r²SCAN ΔSCF on r²SCAN+rVV10 geometries predicts that a surface Rh atom (bonded to 9 Rh, and to Pt of the adsorbate; level with the adsorbate-free surface's top heavy atom; one of 2 alike) beside intact adsorbed Pt(MeCp)Me3 on clean Rh(111) surface (coverage 1.01 per nm²) (remark: its lab check passed, but had no case like this; partly dissociated, with a bond stretched by over 18%) has an E$_{B}$(Rh 3d5/2) (E$_{F}$ = 0, calibrated to one experimental line) of 306.73 eV, a binding energy offset of the rhodium 3d5/2 photoemission peak from the substrate's own peak of -0.49 eV, a Rh 3d5/2 CLS in the initial-state approximation, relative to the substrate peak of -0.56 eV and a screening component of the substrate-referenced rhodium 3d5/2 binding-energy shift of 0.07 eV.